clean CoSi2(111) (Si-Co-Si trilayer at the surface) after uptake of 16.4 S/nm², reaction H2S(g) → S(surface) + H2(g), cell area 1.10 nm² | rev-vdW-DF2//r2SCAN+rVV10 (remark: not checked against measurements; a rebuilt layer, which a real surface needn't reach) | cumulative average reaction energy up to this coverage, starting from zero -0.83 eV
WO3 in non-crystalline form, reaction W-O + HBr → W-Br + H-O of one molecule with one W-O bond, one bond chosen for product stability, 1.76 Å long, coordination 5 O at the attacked W and 2 W at the leaving O, angle at that O 126° | PBE0-D3(BJ) on r2SCAN+rVV10 geometries (remark: the same calculation in r2SCAN+rVV10 missed its lab check on reaction energies; a learned potential made the glass; its cells are open ones, with large voids; the search is unsure in glasses with a metal; the molecule splits at another bond first) | product-state energy with the free molecule plus empty glass as the zero of energy (negative = more stable) -1.02 eV
α-Al2O3 in R-3c, Ge on Al's site next to N on O's site, in its lowest form at each charge | DD-r2SCAN (remark: the pair may not be bound; not checked against measurements) | lowest principal elastic dipole moment at charge -2 and EF = Ev (positive sign: defect expands the lattice) 8.7 eV | intermediate principal value of the elastic dipole tensor (positive = expansive) for charge state -2, Fermi level at the VBM 36.4 eV | P_max(q = -2, EF = E_VBM), largest eigenvalue of the elastic dipole tensor (positive = expansion) 40.3 eV
pristine (111) facet of Pt, ordered monolayer of the phosphonic acid C10H6F17O3P (R-PO(OH)2 → RPO3* + H2, R = 1H,1H,2H,2H-perfluorodecyl), 1-molecule cell, 3.75 molecules/nm² | BEEF-vdW on rev-vdW-DF2 geometries (remark: this kind of calculation missed its lab check; such changes were mostly too negative) | work function change upon coating 0.85 eV
monolayer In2O3 in the α-In2Se3 structure, in a form that is polar, but stacked as AbBaC, on its own relaxed lattice | PBEsol (remark: not checked against measurements) | energy relative to the polar phase -1.04 meV per 5-atom cell
am-Ga2O3, Ga atom (neighbours O at 1.82, 1.84, 1.87 and 1.87 Å; nearest metal Ga at 3.09 Å; 4.13 Å from the defect) at an O vacancy holding one H (charge 0; as H on metal; the missing O was bonded to 3 Ga; nearest metals Ga at 1.7 Å, Ga at 2.5 Å, Ga at 2.7 Å, Ga at 3.2 Å and Ga at 3.7 Å) | HSE06 on r2SCAN geometries (remark: not checked against measurements; a learned potential made the glass; this method's Ga and In couplings were 30 to 70% too small in two measured radicals; the isotropic part lacks core polarization; this form is never the stable one in HSE06) | ⁶⁹Ga Fermi-contact hyperfine constant 67.5 MHz | smallest-magnitude principal value of the ⁶⁹Ga hyperfine tensor 64.9 MHz | gallium-69 principal hyperfine parameter A of intermediate magnitude 65.4 MHz | ⁶⁹Ga hyperfine principal value (largest in magnitude) 72.3 MHz
baddeleyite (zirconium dioxide), Pd atom occupying a Zr lattice site, charge +2, spin 1, about C1 symmetry, nucleus: O with 4 Zr at 2.16 to 2.33 Å, 3.99 Å from the atom with the most spin | r2SCAN on HSE06 geometries (remark: a lower, rearranged state exists; in a test radical the isotropic part was over 25% off the all-electron value) | isotropic hyperfine interaction with the oxygen-17 nucleus -3.68 MHz | anisotropic part b of the ¹⁷O hyperfine interaction (A∥ = a_iso + 2b) -2.90 MHz
platinum silicide in Pnma, No. 62, isolated 1.45 nm thick (010) slab, 8-layer slab at 300 K, current in the [100] direction | RPBE on rescaled r2SCAN geometries (remark: not checked against measurements) | G_ball/W (ΔEF = -0.2 eV) 7.59 G₀/nm | G_ball/W (ΔEF = -0.1 eV) 7.49 G₀/nm | G_ball/W (ΔEF = +0.1 eV) 8.10 G₀/nm | G_ball/W (ΔEF = +0.2 eV) 6.60 G₀/nm
Ta2O5 in non-crystalline form, one triplet O2 molecule | r2SCAN on r2SCAN+rVV10 geometries (remark: not checked against measurements; a learned potential made the glass; the search can miss sites where the gas takes an electron or reacts) | incorporation energy at the lowest-energy site (relative to the isolated gas species, negative if bound, median of 5 supercells) 0.28 eV
hydroxylated monoclinic HfO2(-111), with 2.3 terminal OH, 2.3 bridging OH and 2.3 H2O per nm², Mo atom (bonded to 2 O and 2 Cl, and to 2 O of the surface) of intact adsorbed MoO2Cl2, coverage 0.76 per nm² | r2SCAN+rVV10 (remark: a bond of the surface opens) | min. Mo-O bond distance 1.68 angstrom | longest Mo–O bond 1.77 angstrom | min. Mo-Cl bond distance 2.30 angstrom | longest Mo–Cl bond 2.55 angstrom | shortest adsorbate–surface Mo–O distance 2.01 angstrom | maximum bond length r_max(Mo–O_surf) 2.25 angstrom
Ga_As near the Al2O3/cation-terminated In0.5Ga0.5As(001) interface, (2 Ga, 2 In)-coordinated site in In0.5Ga0.5As, d = 4.7 Å from interface 2, lower cation-terminated (001) face in contact with Al2O3 | r²SCAN (remark: one site in one model; shallow levels aren't counted) | stable charge state q at EF = EV (In0.5Ga0.5As) 0.00 e | lowest-energy charge state with the Fermi level at the In0.5Ga0.5As CBM -1 e
hafnon (hafnium orthosilicate), F–Si complex (F_O–Si_Hf), defect charge +2, electron spin 1/2, point symmetry ~C1 | r2SCAN on HSE06 geometries | integrated spin density summed over all F sites 0.00 electrons | integrated spin density summed over all Hf sites -0.01 electrons | integrated spin density summed over all O sites 1.04 electrons | integrated spin density summed over all Si sites -0.02 electrons
pristine Mo(110) slab, band of the symmetric C-H stretch of CH3 bonded to O (one mode per cell) at the reacting site before the step OMe* → H2C=O* + H* (earlier: OMe is adsorbed alone), simulation cell of 1.1 nm² | PBEsol (remark: not checked against measurements) | absolute IR intensity A per cell (E-field perpendicular to the surface) 17 km/mol
heavily B-doped Si3Ge (P-4m2) with 1.04% substitution on the Si sublattice (3.8×10²⁰ cm⁻³), ordered alloy, neutral dopants in periodic images, 4 Si neighbours, cell of undoped host at r2SCAN, -42m, no SOC | HSE06 on r2SCAN geometries (remark: not checked against measurements; another form is close in energy, and other methods may prefer it) | ratio of doped to pristine band group velocity at the Fermi level, with supercell folding corrected for 1.01 | spectral weight of the unfolded band at the Fermi surface 99 % | B character of the band at the Fermi surface 1.1 % | replaced-atom character of the undoped band at the Fermi surface 0.6 %
titanium in P63/mmc, No. 194, Cl bound to a monovacancy, Cl adjacent to 5 Ti, relative to the vacancy-free host and Cl2 gas | r2SCAN+rVV10 on rescaled r2SCAN geometries (remark: not checked against measurements) | energy of solution ΔE_sol (ZPE not included) 0.42 eV | E_sol incl. r2SCAN ZPE 0.45 eV
gallium(III) arsenide, Ta atom occupying a Ga lattice site, charge 0, spin 1, about Td symmetry, nucleus: Ga with 4 As at 2.45 to 2.46 Å, 4.04 Å from the atom with the most spin, mean of 12 alike | HSE06 (remark: the isotropic part lacks core polarization) | smallest-magnitude principal value of the ⁶⁹Ga hyperfine tensor 74.0 MHz | gallium-69 hyperfine parameter along the principal axis of second-strongest coupling 74.2 MHz | largest-magnitude principal value of the ⁶⁹Ga hyperfine tensor 81.1 MHz